compound & space group & theory & result \\
\hline
AlSnO(BO₃) & #62 & r2SCAN meta-GGA & electron effective mass m_n* (density of states) 4.3 m0; conduction-band effective DOS at 300 K 2.2e+20 cm^-3; gap to the next-higher conduction band 0.00 eV; m_h 1.2 m0; DOS effective mass m*_DOS (holes) 1.3 m0; N_v at 300 K 3.7e+19 cm^-3 \\
K2TlUBr8 & P2/m & r2SCAN+U & electron effective mass m_n* (density of states) 3.9 m0; conduction-band effective DOS at 300 K 1.9e+20 cm^-3; splitting between the lowest CB and the next like-spin CB 0.87 eV; m_h 2.9 m0; DOS effective mass m*_DOS (holes) 3.7 m0; N_v at 300 K 1.8e+20 cm^-3 \\
Rb₆Br₂Cl₃F & #12 & r2SCAN+rVV10 & electron effective mass m_n* (density of states) 0.43 m0; conduction-band effective DOS at 300 K 7.2e+18 cm^-3; gap to the next-higher conduction band 1.25 eV; m_h 4.2 m0; DOS effective mass m*_DOS (holes) 4.8 m0; N_v at 300 K 2.7e+20 cm^-3 \\
Fr₂NaGdBr₆ & #225 & r2SCAN+rVV10 & electron effective mass m_n* (density of states) 25 m0; conduction-band effective DOS at 300 K 3.2e+21 cm^-3; splitting between the lowest CB and the next like-spin CB 0.05 eV; opposite-spin CB edge relative to the overall CB minimum 0.94 eV; m_h 1.9 m0; DOS effective mass m*_DOS (holes) 7.1 m0 \\
B-type Sc₂O₃ & - & r2SCAN meta-GGA & electron effective mass m_n* (density of states) 2.7 m0; conduction-band effective DOS at 300 K 1.1e+20 cm^-3; gap to the next-higher conduction band 0.30 eV; m_h 2.0 m0; DOS effective mass m*_DOS (holes) 2.0 m0; N_v at 300 K 7.2e+19 cm^-3 \\
C₁₆H₁₃NO₂S & #9 & r2SCAN+rVV10 & electron effective mass m_n* (density of states) 6.8 m0; conduction-band effective DOS at 300 K 4.4e+20 cm^-3; gap to the next-higher conduction band 0.00 eV; m_h 3.0 m0; DOS effective mass m*_DOS (holes) 5.8 m0; N_v at 300 K 3.5e+20 cm^-3 \\
Ba₂ZnZrS₅ & #36 & r2SCAN+rVV10 & electron effective mass m_n* (density of states) 0.99 m0; conduction-band effective DOS at 300 K 2.5e+19 cm^-3; gap to the next-higher conduction band 0.24 eV; m_h 1.5 m0; DOS effective mass m*_DOS (holes) 1.6 m0; N_v at 300 K 5e+19 cm^-3 \\
K4SnO3 & Pbca & r2SCAN meta-GGA & electron effective mass m_n* (density of states) 2.4 m0; conduction-band effective DOS at 300 K 9.1e+19 cm^-3; gap to the next-higher conduction band 0.00 eV; m_h 2.2 m0; DOS effective mass m*_DOS (holes) 2.6 m0; N_v at 300 K 1.1e+20 cm^-3 \\